Computed values

Compound	System	Functional	Remark	Result
splitting of adsorbed SiH3Cl into adsorbed SiH3 and one chlorine adatom on Si-terminated Mo3Si(110) with silicon predeposited at an areal density of 8.9 atoms/nm²	A = 1.35 nm²	r²SCAN+rVV10//rev-vdW-DF2	not checked against measurements	reaction energy (each species adsorbed separately) -1.09 eV
α-cristobalite SiO2(101) with 4.9 single silanols per nm²	reaction O-Ta(NMe2)4* + O3 → O-Ta(NMe2)3(NMeCH2-OOOH)* (oxidant's insertion; following O-H* + Ta(NMe2)5 → O-Ta(NMe2)4* + HNMe2; the grafted Ta is bonded to one O of the surface), 1.63 nm² cell	rev-vdW-DF2//r²SCAN+rVV10	not checked against measurements	reaction energy (from the separated reactants to the product) -2.12 eV
dissociation of adsorbed Al(C2H5)I into adsorbed AlI and C2H5 on Al/Cu-terminated η2-CuAl(001) (axis setting b < c < a)	-	rev-vdW-DF2	this method puts whole depositions too far uphill	reaction energy (each species adsorbed separately) -0.13 eV
reaction Hf(CH3)2Cp2* → Hf(CH2)(CH3)Cp2* + H* on Si-terminated HfSi(210) (axes b < c < a)	-	r²SCAN+rVV10//rev-vdW-DF2	this method puts whole depositions too far uphill	reaction energy (each species adsorbed separately) -0.40 eV
Al(CH3)3F* → Al(CH3)3* + F* over the clean Al-terminated D023-ZrAl3(110) surface	-	optB88-vdW//rev-vdW-DF2	this method puts whole depositions too far uphill	reaction energy (each species adsorbed separately) -0.12 eV
conversion of adsorbed CHC and adsorbed oxygen into adsorbed C2 and adsorbed OH on Rh(100)	-	rev-vdW-DF2	not checked against measurements	reaction energy (each species adsorbed separately) 0.81 eV
reaction CH3OH* → CH3* + OH* on Ir(211) precovered with 1.6 (MeCp) per nm²	A = 1.82 nm²	RPBE//rev-vdW-DF2	not checked against measurements	reaction energy (each species adsorbed separately) -1.08 eV
reaction C2H2* → 2 CH* on Al/Cu-terminated θ-CuAl2(101)	-	r²SCAN+rVV10//rev-vdW-DF2	not checked against measurements	reaction energy (each species adsorbed separately) 0.80 eV
the reaction Ru(EtCp)2* + H* → Ru(EtCp)* + EtCpH* on Ru(10-11)	EtCpH: 1-ethylcyclopentadiene	rev-vdW-DF2	this method puts whole depositions too far uphill	reaction energy (each species adsorbed separately) -2.36 eV
dissociation of adsorbed PF into adsorbed F and P on Al-terminated NiAl(100)	-	rev-vdW-DF2	not checked against measurements	reaction energy (each species adsorbed separately) -1.87 eV
the reaction Al(EtCp)(CH3)* → Al(CH3)* + (EtCp)* on Al/Ru-terminated RuAl(110)	-	RPBE//rev-vdW-DF2	this method puts whole depositions too far uphill; an adsorbate's ring lies on the surface, and has nearly left its metal	reaction energy (each species adsorbed separately) -0.59 eV
reaction MoH2Cp2* + O* → MoH2(cyclo[CCHCHCHCH])(Cp)* + OH* on Mo(111)	-	r²SCAN+rVV10//rev-vdW-DF2	this method puts whole depositions too far uphill; an adsorbate's ring lies on the surface, and has nearly left its metal	reaction energy (each species adsorbed separately) 0.25 eV